formula, space group, system, method, computed smallest direct gap [eV]
CaZrAg2Pb2, No. 189, at 2 GPa, PBE0, 0.913
Sc2InAlO6, No. 187, -, HSE06, 4.301